Calculated properties

At the PBEsol level, the band of the Si-B stretch of BH2 bonded to two Si (one mode per cell) at the reacting site after the step BH3(g) → BH2* + H* (at neighbouring atoms of two dimers in one row (bare Si and bare Si)) on Si(001)-(2×1) slab with the remaining surface sites passivated by hydrogen (cell covering 2.4 square nanometres) (remark: not checked against measurements; the product may have lower forms; rough, from few k-points) shows an IR intensity per cell summed over both in-plane directions of 6.6 km/mol.
According to harmonic transition-state theory on optB88-vdW//rev-vdW-DF2, the reaction Ir(CH2CHCH2)(CO)3* → Ir(CH2CCH2)(CO)3* + H* on Ir(211) precovered with 2.2 CH2CHCH2 per nm² (1.82 nm² cell) (remark: the same calculation in rev-vdW-DF2 missed its lab check on clean surfaces' barriers; may be too fast, as any rise to the separated fragments isn't counted) has a common logarithm of the reaction probability per surface collision from the gas phase at 300 °C, layer blocking not included of 0.0.